{"compound": "monoclinic ZrO2, space group P21/c, doped with ytterbium (6.25% of cation sites) and containing 1.56% compensating oxygen vacancies", "system": "zero stress, one Zr30Yb2O63 special quasirandom structure (SQS)", "method": "r2SCAN+rVV10", "effective coordination of Yb atoms": 6.3, "mean bond length at Yb sites [Å]": 2.216, "effective coordination of Zr atoms": 6.6, "mean bond length at Zr sites [Å]": 2.140, "effective coordination of O atoms": 3.4, "mean bond length at O sites [Å]": 2.145}
{"compound": "monoclinic Hf0.5Zr0.5O2, space group P21/c, doped with ytterbium (6.25% of cation sites) and containing 1.56% compensating oxygen vacancies", "system": "zero stress, one Hf15Zr15Yb2O63 special quasirandom structure (SQS)", "method": "r2SCAN+rVV10", "effective coordination of Yb atoms": 6.3, "mean bond length at Yb sites [Å]": 2.212, "effective coordination of Hf atoms": 6.7, "mean bond length at Hf sites [Å]": 2.126, "effective coordination of Zr atoms": 6.6, "mean bond length at Zr sites [Å]": 2.139}